Calculated properties

At the r2SCAN+rVV10 level, (Sc,Ta)-codoped Hf0.5Zr0.5O2 in the non-polar Pbcn phase, with Sc on 12.5% and Ta on 12.5% of cation sites (zero external stress, random alloy modelled by one Hf12Zr12Sc4Ta4O64 SQS) shows a volume per cation site of 36.26 Å³.
At the r2SCAN+rVV10 level, wz-Ga0.75Sc0.25N with a cation-site In concentration of 4.17% (zero external stress, random alloy modelled by one Ga34Sc12In2N48 SQS) shows a volume per cation site of 24.31 Å³, a c/a ratio of 1.590 and a mean internal parameter u of 0.3834.
At the r2SCAN+rVV10 level, t-phase ZrO2 (space group P42/nmc) with 18.8 cation% Si (zero external stress, random alloy modelled by one Zr26Si6O64 SQS) (remark: the tetragonal cell is distorted, and is tetragonal only on average) shows a volume per cation site of 32.93 Å³.
According to r2SCAN+rVV10, tetragonal (P42/nmc) ZrO2 with Sr on 6.25% of the cation sites and compensating vacancies on 3.12% of the O sites (stress-free, one quasi-random Zr30Sr2O62 cell) has a volume per cation site of 33.92 Å³.
At the r2SCAN+rVV10 level, t-phase Hf0.5Zr0.5O2 (space group P42/nmc) with 6.25 cation% Ti (on a (111) polar-phase template at +3% epitaxial strain, in its own energetically favored orientation, one Hf15Zr15Ti2O64 quasirandom configuration) (remark: the tetragonal cell is distorted, and is tetragonal only on average) shows a volume per cation site of 34.04 Å³ and a mean in-plane stress (positive if tensile) of 2.6 GPa.
According to r2SCAN+rVV10, rock salt Al0.67Sc0.33N with Y on 2.08% of the cation sites (stress-free, one quasi-random Al31Sc16YN48 cell) has a volume per cation site of 19.00 Å³.
At the r2SCAN+rVV10 level, Hf0.5Zr0.5O2 + 6.25 at.% Y + 6.25 at.% Ta (cation basis), orthorhombic Pbca, antipolar (zero external stress, random alloy modelled by one Hf14Zr14Y2Ta2O64 SQS) shows a volume per cation site of 33.41 Å³.
According to r2SCAN+rVV10, orthorhombic Pca2₁ HfO2 ((101) orientation, +2% biaxial strain, uniform P reversal, polar ↔ spacer layer exchange) (remark: another path to the same state is lower) has a volume per cation site (at the transition state) of 35.56 Å³ and a calculated band gap (at the transition state) of 5.5 eV.
At the r2SCAN+rVV10 level, P42/nmc tetragonal Hf0.5Zr0.5O2, Gd on 6.25% of cation sites, compensating O vacancies on 1.56% of O sites (on a (001) polar-phase template at -1% epitaxial strain, in its own energetically favored orientation, one Hf15Zr15Gd2O63 quasirandom configuration) (remark: the tetragonal cell is distorted, and is tetragonal only on average) shows a volume per cation site of 33.86 Å³ and a mean in-plane stress (positive if tensile) of 0.1 GPa.
According to r2SCAN+rVV10, ZrO2:(Y,Nb) in the polar Pca2₁ phase, on 6.25% and 6.25% of cation sites respectively (ε = -2% (biaxial), (001) film, Zr28Y2Nb2O64 SQS supercell, uniform P reversal, spacer and polar layers trading places) has a volume per cation site (at the transition state) of 33.16 Å³ and a calculated band gap (at the transition state) of 3.6 eV.